DFT results

(11$\bar{2}$0)-oriented EuGe2-type calcium disilicide surface, 9.7 Å film; PBEsol; D(E) averaged from about 0.2 eV below to about 0.2 eV above E$_F$: 0.272 states/eV per atom
(101)-oriented anti-ThCr2Si2-type Ce$_2$BiO$_2$ surface, 7.7 Å film; PBE; D(E) averaged from about 0.2 eV below to about 0.2 eV above E$_F$: 2.073 states/eV per atom; electron spin polarization in an energy window around E$_F$: 91.06 %; maximum spin magnetic moment on a single atom: 0.661 Bohr magnetons
ThGeTe [I4/mmm, no. 139]; r2SCAN (remark: doubtful); D(E) averaged from about 0.2 eV below to about 0.2 eV above E$_F$: 0.137 states/eV per atom
CuIn$_2$ [C2/m, no. 12]; PBEsol; D(E) averaged from about 0.2 eV below to about 0.2 eV above E$_F$: 0.332 states/eV per atom; avg. Fermi velocity v$_F$: 10.69 10⁵ m/s
(0001)-oriented Nb$_2$WMo$_2$ surface [R$\bar{3}$m, no. 166], 9.2 Å film; optB86b-vdW; D(E) averaged from about 0.2 eV below to about 0.2 eV above E$_F$: 0.891 states/eV per atom
disilver fluoride [P$\bar{3}$m1, no. 164]; PBE; D(E) averaged from about 0.2 eV below to about 0.2 eV above E$_F$: 0.117 states/eV per atom
(110)-oriented alpha-lanthanum carbide surface, 13.8 Å film; PBEsol; D(E) averaged from about 0.2 eV below to about 0.2 eV above E$_F$: 0.310 states/eV per atom
HfTiN2 [P4/mmm], (110) surface, 6.6 Å film; r2SCAN; D(E) averaged from about 0.2 eV below to about 0.2 eV above E$_F$: 0.419 states/eV per atom
CoCuSn2 [P-3m1], (10-10) surface, 10.3 Å film; PBEsol; D(E) averaged from about 0.2 eV below to about 0.2 eV above E$_F$: 0.733 states/eV per atom
(101)-oriented RhPb$_2$ surface [I4/mcm, no. 140], 6.6 Å film; PBE; D(E) averaged from about 0.2 eV below to about 0.2 eV above E$_F$: 0.568 states/eV per atom
zirconium monocarbide, (001)-cut slab, about 9 Å thick; MS2; D(E) averaged from about 0.2 eV below to about 0.2 eV above E$_F$: 0.137 states/eV per atom
titanium mononitride; PBEsol; D(E) averaged from about 0.2 eV below to about 0.2 eV above E$_F$: 0.402 states/eV per atom; avg. Fermi velocity v$_F$: 7.327 10⁵ m/s
(110)-oriented wolfram surface, 8.9 Å film; RPBE; D(E) averaged from about 0.2 eV below to about 0.2 eV above E$_F$: 0.711 states/eV per atom
NiCu [Pm-3m], (110) surface, 4.0 Å film; PBE; D(E) averaged from about 0.2 eV below to about 0.2 eV above E$_F$: 1.559 states/eV per atom; electron spin polarization in an energy window around E$_F$: -73.94 %; maximum spin magnetic moment on a single atom: 0.483 Bohr magnetons
(100)-oriented Ru$_5$Rh$_2$ surface [C2/m, no. 12], 8.8 Å film; r2SCAN; D(E) averaged from about 0.2 eV below to about 0.2 eV above E$_F$: 1.213 states/eV per atom
(11$\bar{2}$0)-oriented TiTaC$_2$ surface [R$\bar{3}$m, no. 166], 7.7 Å film; PBEsol; D(E) averaged from about 0.2 eV below to about 0.2 eV above E$_F$: 0.345 states/eV per atom
2H-TaS2 [P63/mmc]; LDA (VWN); D(E) averaged from about 0.2 eV below to about 0.2 eV above E$_F$: 0.763 states/eV per atom
BiSb$_3$ [R3m, no. 160]; PBE (remark: doubtful); D(E) averaged from about 0.2 eV below to about 0.2 eV above E$_F$: 0.057 states/eV per atom
(001)-oriented ZnSb$_2$ surface [Pa$\bar{3}$, no. 205], 9.8 Å film; LDA; D(E) averaged from about 0.2 eV below to about 0.2 eV above E$_F$: 0.341 states/eV per atom
(100)-oriented PdNiSi$_2$ surface [Pmn2$_1$, no. 31], 10.2 Å film; PBE; D(E) averaged from about 0.2 eV below to about 0.2 eV above E$_F$: 0.367 states/eV per atom
Ba$_2$CuO$_3$ [Immm, no. 71]; PBEsol; D(E) averaged from about 0.2 eV below to about 0.2 eV above E$_F$: 0.115 states/eV per atom
Li2AgSn [Fm-3m]; LDA; D(E) averaged from about 0.2 eV below to about 0.2 eV above E$_F$: 0.271 states/eV per atom; avg. Fermi velocity v$_F$: 11.14 10⁵ m/s
W2GeSi3 [Imma], (001) surface, 4.0 Å film; PBE; D(E) averaged from about 0.2 eV below to about 0.2 eV above E$_F$: 1.010 states/eV per atom
rock-salt LuS [Fm-3m], (001) surface, 8.0 Å film; PBEsol; D(E) averaged from about 0.2 eV below to about 0.2 eV above E$_F$: 0.306 states/eV per atom